With HSE06, we obtain for TaAu5 [C2/m, monoclinic] a cell volume per atom of 17.6 Å3/atom.

Calculations on CaPb2SnTe4 [P4/mmm, tetragonal] with HSE06 yield a cell volume per atom of 33.6 Å3/atom.

With r2SCAN+D4+SOC, we obtain for HgP2 [Pna2_1, orthorhombic] (uniaxial strain ε = +0.75% along [001]) a cell volume per atom of 22.6 Å3/atom.

Calculations on MoPt3Al2 [P4/mmm, tetragonal] with HSE06 yield a cell volume per atom of 14.5 Å3/atom.

Calculations on AuSnSb2 [Cmmm] (at 2 GPa) with r2SCAN yield a cell volume per atom of 25.1 Å3/atom.

Calculations on MgAg2GeS4 [I-4, tetragonal] with r2SCAN+D3(BJ)-ATM yield a cell volume per atom of 22.1 Å3/atom.

Calculations on InAl6P7 [R3m] with PET-OMat-S+D3(BJ) (machine-learned potential) yield a cell volume per atom of 20.9 Å3/atom.

With PBEsol, we obtain for RbOsF6 [R-3m, rhombohedral] a cell volume per atom of 16.9 Å3/atom.

Calculations on Li2In2S3Se [C2, monoclinic] with r2SCAN yield a cell volume per atom of 23.7 Å3/atom.

With r2SCAN, we obtain for MgZn3Se3Te [Amm2, orthorhombic] (+1.5% biaxial strain parallel to (001)) a cell volume per atom of 25.4 Å3/atom.

With r2SCAN, we obtain for CaPdN [P4_2/mmc, tetragonal] a cell volume per atom of 16.6 Å3/atom.

With optPBE-vdW, we obtain for HfWTi2C4 [Pmmm, orthorhombic] a cell volume per atom of 10.9 Å3/atom.